DFT results

PBE+U gives CSiO₄ (space group P-3m1) (remark: doubtful) a hole mass (harmonic mean over directions) of 1.228 m_e. PBE+D3(BJ) predicts that a two-dimensional structure of gallium telluride (GaTe) (+1.5% biaxial strain in its plane) has a hole mass (harmonic mean over directions) of 1.638 m_e, an energy relative to the unstrained cell of 3.541 meV/atom and a mean in-plane stress, positive in tension of 1.029 N/m. r²SCAN predicts that titanium orthosilicate (TiSiO₄) (space group I4₁md) has a hole mass (harmonic mean over directions) of 1.624 m_e. r²SCAN+D3(BJ) gives B3AlP4 (space group Cm) a hole mass (harmonic mean over directions) of 0.326 m_e. PBEsol gives Cs₂PdBr₃Cl (space group Amm2) a hole mass (harmonic mean over directions) of 3.277 m_e, a shear modulus (Hill average) of 5.99 GPa, a Young's modulus (Hill average) of 15.00 GPa, a Poisson's ratio (Hill average) of 0.252 and a longitudinal speed of sound in a polycrystal of 2.153 km/s. r²SCAN gives NaLiAg2In4S8 (space group C2) (+1.5% biaxial strain in the (001) plane) a hole mass (harmonic mean over directions) of 0.671 m_e, an energy relative to the unstrained cell of 2.334 meV/atom and a mean in-plane stress, positive in tension of 1.014 GPa. PBEsol gives GeSiO₄ (space group P2₁) (+0.8% biaxial strain in the (001) plane) (remark: doubtful) a hole mass (harmonic mean over directions) of 2.774 m_e. AM05 predicts that Pb₃HfTi₂O₉ (space group Cmmm) (remark: doubtful) has a hole mass (harmonic mean over directions) of 0.478 m_e.